| compound | symmetry | system | functional | remark | result |
|---|---|---|---|---|---|
| Ni2PdO4 | Cmmm | - | r²SCAN-L | - | largest spin moment on one atom 1.508 μB |
| Sc2InAlGaN5 | Cm | - | PET-MAD-S 1.6 (machine-learned potential) | - | volume 10.6 Å³/atom |
| mercuric fluorosilicate | R-3 | - | r²SCAN | without LO-TO splitting | highest zone-center phonon 697 cm-1 |
| beta-NiMn | - | - | PBEsol+DMFT | - | largest lasting moment of a d shell in the paramagnet 3.639 μB; largest instantaneous moment of a d shell 3.770 μB |
| MnFe2Pb3 | Cmmm | - | HSE06 | without LO-TO splitting | highest zone-center phonon 217 cm-1 |
| YNiSi | P4/nmm | - | HSE06 | - | lowest optical phonon at the zone centre (negative if imaginary) 65.21 cm⁻¹ |
| Ta4PdPt5 | Amm2 | - | r²SCAN | - | mean distance from Pt to its 12 nearest neighbours 2.836 Å |
| Y2PtSi | Amm2 | - | PET-OMAD-S (machine-learned potential) | - | volume 21.7 Å³/atom |
| CdSrBiAsO6 | R3 | - | HSE06 | - | formation energy -1.50 eV/atom |
| C2GeSi7 | Imm2 | - | HSE06 | doubtful: it includes the strain energy of another functional's geometry | formation energy 0.31 eV/atom |
| MoNi5 | Cmmm | - | r²SCAN+rVV10 | - | volume 11.1 Å³/atom |
| BiGaSO6 | P312 | - | r²SCAN0 | - | calculated band gap 4.70 eV |
| Rh3CuAl4 | P4/mmm | - | MACE-MPA-0 (machine-learned potential) | - | lowest optical phonon at the zone centre (negative if imaginary) 83.76 cm⁻¹ |
| Sr2ZrTiO6 | C2/m | +1.6% biaxial strain in the (001) plane, other dimensions held | PBE0 | - | calculated band gap 4.80 eV |
| SrZrPd2 | P4/mmm | -1.5% biaxial strain in the (001) plane | MN12-SX | - | density of states within about 0.2 eV of the Fermi level 0.521 states/eV per atom; mean Fermi velocity 5.162 10⁵ m/s |
| YCu4Ga | Cmmm | - | vdW-DF2 | - | density of states within about 0.2 eV of the Fermi level 0.454 states/eV per atom |